bixbyite In₂O₃ [Ia-3, No. 206], magnesium on the indium site paired with silicon on the indium site (Mg_In–Si_In), charge +1, spin 1/2, on the In site with 6 O at a mean 2.18 Å and the In site with 6 O at a mean 2.19 Å, about C1 symmetry, nucleus: In with 6 O at 2.13 to 2.34 Å, 2.13 Å from the atom with the most spin by PBEsol on HSE06 geometries (remark: a lower, rearranged state exists) -> quadrupole coupling eQVzz/h of ¹¹⁵In 89.2 MHz, net spin on the atom (in its Voronoi cell) -0.008 electrons